With PBEsol, we obtain for a neutral Zn vacancy in Zn2SnSe4 (P-42m) (28-atom cell, from the pure elements) an E_form of 2.88 eV.
Calculations on neutral V_Ba in barium indium tantalum oxide (BaInTaO5) (C2/c, monoclinic) (supercell size: 32 atoms, reference: pure elements) with PET-OMat-S (machine-learned potential) yield an E_form of 8.89 eV.